Computed values

| formula | functional | Fe-L bond length in the reactant (L = leaving ligand, bound through P) [angstrom] | total Wiberg-Mayer bond order to the dissociating ligand | relaxed bond stiffness (inverse compliance) of the bond being cleaved [N/m] | Q_Bader(L), L = leaving ligand, reactant geometry [e] | vertical electronic dissociation energy (unrelaxed fragments) [kJ/mol] |
|---|---|---|---|---|---|---|
| the gas-phase reaction Fe(CO)4(PH3) → Fe(CO)4 + PH3 | PBE0-D3(BJ) | 2.198 | 0.51 | 175 | 0.22 | 228 |